crystal  symmetry  system  functional  electronic density of states near the Fermi level (within about 0.4 eV) [states/eV per atom]
Al₅Cu  #164  neutral Vac_Cu, 48-atom supercell  LDA  0.375